The reaction Si-O + CH3OH → Si-OCH3 + H-O of one molecule with one Si-O bond in borophosphosilicate glass with a 3:2:14 molar ratio of boron to phosphorus to silicon (model composition Si28B6P4O75) (for one representative 1.62 Å Si–O bond, attacked Si coordinated by 4 O, leaving O by 2 Si, Si–O–Si angle 143°) was studied in r²SCAN on r²SCAN+rVV10 geometries (remark: barely checked against measurements; the glass is a bond-switching model; probably about 0.2 eV too low, to judge by coupled cluster on molecules), where its TS energy (relative to the isolated molecule and bare glass) equals 1.95 eV and its reaction barrier measured from the molecule's most stable state beside the bond equals 1.53 eV. antipolar orthorhombic (Pbca) Hf0.5Zr0.5O2 with Ge on 3.12% of the cation sites and Ti on 3.12% of the cation sites (stress-free, one quasi-random Hf15Zr15GeTiO64 cell) was studied in r²SCAN+rVV10 (remark: not checked against measurements), where its smallest pseudocubic lattice constant equals 4.998 Å, its intermediate axis length of the pseudocubic unit cell equals 5.051 Å and its longest pseudocubic axis equals 5.215 Å.